First-principles data

Pt diffusion via vacancies in NbSi2 [No. 180] (Nb-site substitutional–vacancy pair, vacancy also on the Nb site) was studied in RPBE on r2SCAN geometries (remark: not checked against measurements), where its vacancy–solute binding energy, positive for attraction equals 0.36 eV.
W diffusion via vacancies in IrAl [No. 221] (Al-site substitutional–vacancy pair, vacancy also on the Al site) was studied in DFT (r2SCAN) (remark: not checked against measurements; the ideal crystal is unstable in this method; may not be converged with the cell's size), where its vacancy–solute binding energy, positive for attraction equals 0.55 eV.
K diffusion via vacancies in MoC [No. 187] (Mo-site substitutional–vacancy pair, vacancy also on the Mo site) was studied in DFT (r2SCAN) (remark: not checked against measurements; the host rearranges differently round the pair and the lone vacancy), where its vacancy–solute binding energy, positive for attraction equals 3.08 eV.
Within PBEsol on r2SCAN geometries, Pt diffusion via vacancies in ZrC [No. 225] (C-site substitutional–vacancy pair, vacancy also on the C site) (remark: not checked against measurements) is found to have a vacancy–solute binding energy, positive for attraction of 0.26 eV.